Computed values

Formula, Space group, System, observed, Theory, Calculated energy band gap [eV]
SnHfGeSiO₈, Cmmm, superlattice with 2/2 periodicity, -, GGA-PBEsol, 1.94
paraelectric hexagonal yttrium manganate, P6₃/mmc, -, "YMnO3 (hexagonal, P63cm): optical gap 1.28 eV (single crystal, 298 K, absorption edge)", r²SCAN, 0.00